Calculated properties

A Ga atom (bonded to 4 O; 3.01 Å from the defect) at an O vacancy holding two H (charge +2; as one H on metal and a hydroxyl; the missing O was bonded to 3 In and 1 Zn; nearest metals Zn at 1.7 Å, In at 2.2 Å, In at 2.3 Å, In at 2.5 Å and Zn at 3.0 Å) in amorphous InGaZnO4 was studied in DFT-r2SCAN (remark: such values missed their lab check; a learned potential made the glass), where its ⁷¹Ga quadrupolar coupling constant C_Q equals 8.7 MHz and its electric-field-gradient (EFG) asymmetry η equals 0.28. Within LAK on r2SCAN geometries, a Ga atom (bonded to 4 O; 3.91 Å from the defect) at interstitial H (charge -1; as H on metal; nearest metals Zn at 1.7 Å, Zn at 1.7 Å, Zn at 2.4 Å, Zn at 3.1 Å and In at 3.1 Å) in In-Ga-Zn oxide (amorphous, 1:3:2 metal atomic ratio) (remark: such values missed their lab check; a learned potential made the glass; usually not the lowest form at this charge) is found to have a ⁷¹Ga quadrupolar coupling constant C_Q of 16.1 MHz. A Ga atom (bonded to 4 O at 1.80 to 1.89 Å) (the higher in coupling of 2 such) in amorphous Ga2O3 (defect-free, quenched sample 3) was studied in r2SCAN with semicore states (remark: such values missed their lab check; a learned potential made the glass), where its ⁷¹Ga quadrupolar coupling constant C_Q equals 26.6 MHz.